Q: What does r2SCAN meta-GGA give for Li2GeSe3 (#44) (+1% biaxial strain in the (001) plane)?
A: The calculated Eg^dir is 1.009 eV.